Q: What does transition-state theory on HSE06-D3(BJ)//r2SCAN+rVV10 give for the reaction O-H* + HfCl4 → O-HfCl3* + HCl at a full inhibitor layer of pinacolborane (bound by HBpin + H* → BC6H12O2* + H2; 3.3 per nm²), less one molecule per cell, on a-HfO2 with a surface OH coverage of 6.7 per nm² (1.19 nm² slab cell, gas phase at 10 Pa) (remark: not checked against measurements; one patch of a glass that a learned potential made; the rate leaves out the wait in a deeper state, so may be far too fast; with estimated vibrations)?
A: The Arrhenius activation energy for product desorption into the gas phase at 250 °C is 0.24 eV and the log10 of the first-order rate constant for desorption of the gaseous product in s⁻¹ at 250 °C is 11.9.

Q: What does transition-state theory on HSE06-D3(BJ)//r2SCAN+rVV10 give for the reaction O-H* + Ru(EtCp)2 → O-Ru(EtCp)* + EtCpH (Ru(EtCp)2 = bis(ethylcyclopentadienyl)ruthenium) at a full inhibitor layer of (dimethylamino)trimethylsilane (bound by SiMe3(NMe2) + H* → SiC3H9* + C2H7N; 2.7 per nm²), less one molecule per cell, on amorphous MoO3 with 4.1 OH per nm² (a model of molybdenum's native oxide) (1.46 nm² cell, gas at 10 Pa) (remark: not checked against measurements; one patch of a glass that a learned potential made; with estimated vibrations)?
A: The Arrhenius activation energy for product desorption into the gas phase at 250 °C is 1.25 eV and the log10 of the first-order rate constant for desorption of the gaseous product in s⁻¹ at 250 °C is 6.6.

Q: What does transition-state theory on rev-vdW-DF2//r2SCAN+rVV10 give for the reaction C2F3O2* + H2 → CF3COOH + H* at a full inhibitor layer of CF3COOH (bound by CF3COOH → C2O2F3* + ½ H2; 5.6 per nm²) on clean TiN (100) facet (1.78 nm² slab cell, gas phase at 10 Pa) (remark: r2SCAN+rVV10 missed its lab check on layers' densities and losses)?
A: The Arrhenius activation energy for product desorption into the gas phase at 250 °C is 0.95 eV and the log10 of the first-order rate constant for desorption of the gaseous product in s⁻¹ at 250 °C is 9.4.

Q: What does transition-state theory on ωB97M-V//r2SCAN+rVV10 give for the reaction Mo(PhEt)(PhEt·H)* + H2 → MoH(PhEt)(PhEt·H)* + H* (with that H on an atom that held the fragment, and then MoC16H22 leaves to the gas) on amorphous SiO2 with 4.1 OH per nm², carrying the product of O-H* + Mo(PhEt)2 → O-Mo(PhEt)(PhEt·H)* (1.45 nm² cell, gas at 10 Pa) (remark: not checked against measurements; one patch of a glass that a learned potential made; the precursor's own reaction is doubtful; the slab has a lower form)?
A: The Arrhenius activation energy for product desorption into the gas phase at 250 °C is 1.34 eV and the log10 of the first-order rate constant for desorption of the gaseous product in s⁻¹ at 250 °C is 6.9.

Q: What does transition-state theory on ωB97M-V//r2SCAN+rVV10 give for the reaction CCTBA → Co2(CO)5(C6H10)* + CO (CCTBA = dicobalt hexacarbonyl tert-butylacetylene) on amorphous Si3N4 with 4.3×10¹⁴ cm⁻² NH2 and 4.3×10¹⁴ cm⁻² NH (1.16 nm² slab cell, gas phase at 10 Pa) (remark: not checked against measurements; a lower, reacted state exists; its edge-sharing tetrahedra may be unusually reactive; its electronic state is in doubt; one patch of a glass that a learned potential made; the reference surface relaxed to a lower form; the slab has a lower form)?
A: The Arrhenius activation energy for product desorption into the gas phase at 250 °C is 0.16 eV and the log10 of the first-order rate constant for desorption of the gaseous product in s⁻¹ at 250 °C is 12.4.

Q: What does transition-state theory on optB88-vdW//r2SCAN+rVV10 give for the reaction CH3O3S* + H2 → MeSO3H + H* at a full inhibitor layer of methanesulfonic acid (bound by MeSO3H → CH3SO3* + ½ H2; 5.9 per nm²) on clean (110) facet of Mo (1.54 nm² slab cell, gas phase at 10 Pa) (remark: r2SCAN+rVV10 missed its lab check on layers' densities and losses; with estimated vibrations)?
A: The Arrhenius activation energy for product desorption into the gas phase at 250 °C is 1.24 eV and the log10 of the first-order rate constant for desorption of the gaseous product in s⁻¹ at 250 °C is 5.6.

Q: What does transition-state theory on HSE06-D3(BJ)//r2SCAN+rVV10 give for the reaction N-H* + MoO2Cl2 → N-MoO2Cl* + HCl on Si(100)-(2×1) surface with one NH2 and one H per dimer and all NH2 groups aligned on one side of the row (1.18 nm² slab cell, gas phase at 10 Pa) (remark: not checked against measurements; the adsorbed by-product has given its proton to another atom)?
A: The Arrhenius activation energy for product desorption into the gas phase at 250 °C is 0.80 eV and the log10 of the first-order rate constant for desorption of the gaseous product in s⁻¹ at 250 °C is 8.8.

Task: estimate the transition-state theory on r2SCAN+rVV10 result for the reaction Ru(C6H6)(chd·H)* + H2 → RuH(C6H6)* + chd·H2 on amorphous TiO2 with 4.1 OH per nm², carrying the product of O-H* + Ru(C6H6)(chd) → O-Ru(C6H6)(chd·H)* (1.46 nm² cell, gas at 10 Pa) (remark: not checked against measurements; one patch of a glass that a learned potential made).
Answer: Arrhenius activation energy for product desorption into the gas phase at 250 °C 0.54 eV, log10 of the frequency factor for desorption of the gaseous product in s⁻¹ at 250 °C 16.6 and log10 of the first-order rate constant for desorption of the gaseous product in s⁻¹ at 250 °C 11.4

Q: What does transition-state theory on HSE06-D3(BJ)//r2SCAN+rVV10 give for the reaction O-H* + HfCp(NMe2)3 → O-Hf(C5H5)(NMe2)2* + HNMe2 (HfCp(NMe2)3 = (cyclopentadienyl)tris(dimethylamido)hafnium) on OH-terminated wz-CoO(0001), 5.7 bridge-bonded OH per nm², a model for cobalt's native oxide (1.40 nm² slab cell, gas phase at 10 Pa) (remark: not checked against measurements; an upper limit)?
A: The Arrhenius activation energy for product desorption into the gas phase at 250 °C is 0.43 eV and the log10 of the first-order rate constant for desorption of the gaseous product in s⁻¹ at 250 °C is 12.4.

Task: estimate the transition-state theory on HSE06-D3(BJ)//r2SCAN+rVV10 result for the reaction Mo(CO)3(cht·H)* + H2 → MoH(CO)3* + cht·H2 on amorphous WO3 with 4.1 OH per nm² (a model of tungsten's native oxide), carrying the product of O-H* + Mo(cht)(CO)3 → O-Mo(CO)3(cht·H)* (1.46 nm² slab cell, gas phase at 10 Pa) (remark: not checked against measurements; one patch of a glass that a learned potential made; other bonds change too; the precursor's own reaction is doubtful).
Answer: Arrhenius activation energy for product desorption into the gas phase at 250 °C 0.83 eV and log10 of the first-order rate constant for desorption of the gaseous product in s⁻¹ at 250 °C 10.6

Q: What does transition-state theory on optB88-vdW//r2SCAN+rVV10 give for the reaction [C6H6N]* + Ir(MeCp)(chd) → MeCp* + [C6H6N]Ir(chd) (Ir(MeCp)(chd) = (1,3-cyclohexadiene)(methylcyclopentadienyl)iridium) at a full inhibitor layer of aniline (bound by aniline → C6H6N* + ½ H2; 5.4 per nm²), less one molecule per cell, on clean (111) facet of Cu (1.48 nm² slab cell, gas phase at 10 Pa) (remark: not checked against measurements; with estimated vibrations)?
A: The Arrhenius activation energy for product desorption into the gas phase at 250 °C is 1.55 eV and the log10 of the first-order rate constant for desorption of the gaseous product in s⁻¹ at 250 °C is 1.9.

Task: estimate the transition-state theory on HSE06-D3(BJ)//r2SCAN+rVV10 result for the reaction Ru(PhEt)(Et-chd) → Ru(PhEt)* + Et-chd (Ru(PhEt)(Et-chd) = (1-ethyl-1,4-cyclohexadiene)(ethylbenzene)ruthenium) on bare amorphous Al2O3 (1.11 nm² cell, gas at 10 Pa) (remark: not checked against measurements; one patch of a glass that a learned potential made).
Answer: Arrhenius activation energy for product desorption into the gas phase at 250 °C 0.97 eV and log10 of the first-order rate constant for desorption of the gaseous product in s⁻¹ at 250 °C 7.4

Q: What does transition-state theory on rev-vdW-DF2//r2SCAN+rVV10 give for the reaction O-H* + Hf(NEtMe)4 → O-Hf(NEtMe)3* + HNEtMe (Hf(NEtMe)4 = tetrakis(ethylmethylamido)hafnium) on model ruthenium native oxide, disordered RuO2 on Ru(0001), OH density 3.8 per nm² (1.57 nm² slab cell, gas phase at 10 Pa) (remark: not checked against measurements; a lower, reacted state exists; assumes that the by-product leaves before the product settles; its electronic state is in doubt; one patch of a glass that a learned potential made; with estimated vibrations)?
A: The Arrhenius activation energy for product desorption into the gas phase at 250 °C is 1.27 eV and the log10 of the first-order rate constant for desorption of the gaseous product in s⁻¹ at 250 °C is 2.8.

Task: estimate the transition-state theory on optB88-vdW//r2SCAN+rVV10 result for the reaction C4H10O3P* + H2O → BuPO3H2 + OH* at a full inhibitor layer of butylphosphonic acid (bound by BuPO3H2 → PC4H10O3* + ½ H2; 5.4 per nm²) on clean (0001) facet of Co (1.47 nm² slab cell, gas phase at 10 Pa) (remark: r2SCAN+rVV10 missed its lab check on layers' densities and losses; a structure isn't fully relaxed).
Answer: Arrhenius activation energy for product desorption into the gas phase at 250 °C 1.16 eV and log10 of the first-order rate constant for desorption of the gaseous product in s⁻¹ at 250 °C 10.9

Q: What does transition-state theory on ωB97M-V//r2SCAN+rVV10 give for the reaction Ru(dmbd)(CO)3 → Ru(dmbd)(CO)2* + CO (Ru(dmbd)(CO)3 = tricarbonyl(2,3-dimethylbutadiene)ruthenium) on La2O3(0001) (hexagonal, hydroxylated, 10.0 OH/nm²) (1.20 nm² slab cell, gas phase at 10 Pa) (remark: not checked against measurements; the slab has a lower form; the surface has many forms, and lower ones may exist)?
A: The Arrhenius activation energy for product desorption into the gas phase at 250 °C is 0.17 eV and the log10 of the first-order rate constant for desorption of the gaseous product in s⁻¹ at 250 °C is 12.2.

Q: What does transition-state theory on HSE06-D3(BJ)//r2SCAN+rVV10 give for the reaction O-H* + MoCp2H2 → O-MoH(C5H5)2* + H2 (MoCp2H2 = bis(cyclopentadienyl)dihydridomolybdenum) on a-Ta2O5 with a surface OH coverage of 4.7 per nm² (1.27 nm² slab cell, gas phase at 10 Pa) (remark: not checked against measurements; a structure isn't fully relaxed; one patch of a glass that a learned potential made; the slab has a lower form)?
A: The Arrhenius activation energy for product desorption into the gas phase at 250 °C is 0.00 eV and the log10 of the first-order rate constant for desorption of the gaseous product in s⁻¹ at 250 °C is 12.6.

Q: What does transition-state theory on rev-vdW-DF2//r2SCAN+rVV10 give for the reaction C5H7N2* + H2 → IMe + H* at a full inhibitor layer of 1,3-dimethylimidazol-2-ylidene (bound by IMe → C5H7N2* + ½ H2; 3.4 per nm²) on bare W(110) (1.48 nm² cell, gas at 10 Pa) (remark: r2SCAN+rVV10 missed its lab check on layers' densities and losses)?
A: The Arrhenius activation energy for product desorption into the gas phase at 250 °C is 1.66 eV and the log10 of the first-order rate constant for desorption of the gaseous product in s⁻¹ at 250 °C is 2.9.

Task: estimate the transition-state theory on r2SCAN+rVV10 result for the reaction Mo(PhEt)2 → Mo(PhEt)* + PhEt (Mo(PhEt)2 = bis(ethylbenzene)molybdenum) on 4H-SiC(0001) surface with one OH group bonded to each topmost Si (0.98 nm² slab cell, gas phase at 10 Pa) (remark: not checked against measurements; on the hexagonally stacked one of this polytype's two terraces; the path was followed in a higher electronic state).
Answer: Arrhenius activation energy for product desorption into the gas phase at 250 °C 0.57 eV, log10 of the frequency factor for desorption of the gaseous product in s⁻¹ at 250 °C 17.2 and log10 of the first-order rate constant for desorption of the gaseous product in s⁻¹ at 250 °C 11.8